DFT results

Within HSE06, on the structure from r2SCAN, of the electrons alone, at long wavelengths, AuGdO₃ (#57) is found to have an optical birefringence from the HSE06 hybrid functional of 0.410 and a HSE06 refractive index of 2.219. Within r2SCANh, AgScS2 (Pnma) is found to have an E_form of -1.46 eV atom⁻¹. Al₄Ir (#15) was studied in a learned potential, on a structure that the potential relaxed and DFT didn't, where its MLIP-relaxed volume (no DFT relaxation) equals 16.39 Å³/atom, its E_f (MLIP energy and geometry, not DFT-relaxed) equals -0.482 eV atom⁻¹ and its MLIP energy above competing phases (MLIP-relaxed structure, no DFT relaxation) equals 109 meV per atom. Within r2SCAN, with independent particles, Hf5Ge3C (P63/mcm) is found to have an imaginary refractive index k of the film at 365 nm of 2.61 and a film refractive index at 365 nm of 3.02. Within r²SCAN, TaHgO₃ (#116) is found to have a shear modulus of elasticity of 74 GPa and a modulus of elasticity of 186 GPa. Within r2SCAN+rVV10, Ag2ZnGeTe4 (I-4) is found to have a mass density of 5.99 g/cm3, a decomposition energy (negative if stable) of -1 meV per atom and a cohesive energy of 2.94 eV atom⁻¹. CdCa₃O (#221) (spin-orbit: if heavy) was studied in anisotropic Eliashberg theory in r2SCAN, where its anisotropic Eliashberg Tc (r2SCAN, with any spin-orbit correction) equals 0.0 K. Within r²SCAN, an Al₄CuLu(116) slab (#139) is found to have an electron work function of 4.23 eV. ScLu₂LaBa₃O₉ (#107) was studied in r²SCAN, where its E_form equals -3.47 eV atom⁻¹. Within r²SCAN, Al₄Os₈Ge₃Si₆ (#15) is found to have a magnetization M of 0.00 μB per atom. Within r²SCAN, the (100) surface of Tc2GaAlSi2 (C2) is found to have a surface energy of 2.13 J/m². Within HSE, Al₃Zn₃N₅ (#160) is found to have a theoretical E_gap of 1.95 eV.